DFT results

crystal & space group & system & theory & remark & result \\
\hline
tetragonal Au$_2$Ag & I4$_1$/amd & Au$_{i}^{×}$, 24 atoms per supercell & HSE & - & N(E) within ~0.4 eV of E$_F$ 0.233 states/eV per atom \\
tetragonal Ti$_4$MoRu$_3$ & P4/mmm & Ru$_{Ti}^{×}$ (next to 4 Mo and 4 Ru), 32 atoms per supercell & GGA-PBEsol & - & N(E) within ~0.4 eV of E$_F$ 0.519 states/eV per atom \\
Mg2PdGa3 & P63/mmc & - & GAM & doubtful & N(E) within ~0.4 eV of E$_F$ 0.307 states/eV per atom \\
hexagonal MnAu$_2$Al & P6$_3$/mmc & V$_{Au}^{×}$, 32 atoms per supercell & r²SCAN & - & N(E) within ~0.4 eV of E$_F$ 0.325 states/eV per atom; spin polarization near E$_F$ -12.82 %; net spin magnetization integrated over the cell 34.49 Bohr magnetons; largest local spin magnetic moment μ$_{spin}$ 4.450 Bohr magnetons \\
Sr2Au2Ge3 & P21/m & - & GGA-PBEsol & - & N(E) within ~0.4 eV of E$_F$ 0.341 states/eV per atom \\
Ca5Sn3H & Fmmm & neutral Ca vacancy (4-fold site), 36-atom cell & r2SCAN+SOC & - & N(E) within ~0.4 eV of E$_F$ 0.463 states/eV per atom \\
hexagonal AuCu$_2$Sn$_3$ & P6$_3$/mmc & - & WC & - & N(E) within ~0.4 eV of E$_F$ 0.316 states/eV per atom \\
tetragonal TiNbO$_4$ & I4$_1$md & - & GGA-PBEsol & - & N(E) within ~0.4 eV of E$_F$ 0.562 states/eV per atom; Hill-averaged shear modulus G$_H$ 93.81 GPa; Hill Young's modulus E$_H$ 247.8 GPa; C$_{11}$ 460.8 GPa; C$_{12}$ 32.84 GPa; C$_{13}$ 168.9 GPa \\